When a single Co adatom on Ta(110) with Mn in a quarter of its top layer is calculated with DFT (PBEsol) (remark: the adatom is partly embedded, or the surface buckles under it; functionals disagree on its spin; the clean slab's structure differs between functionals; the added element's arrangement is assumed), the d_min(adatom–Mn) at the lowest-energy adsorption site is 2.10 Å, the height above the topmost atom of the clean surface at the most stable adsorption site is 0.00 Å, the net atomic charge from Bader analysis at the most stable site is -0.84 e and the adatom local spin magnetic moment, magnitude, by Hirshfeld analysis at the energetically most favorable site is 0.01 Bohr magnetons.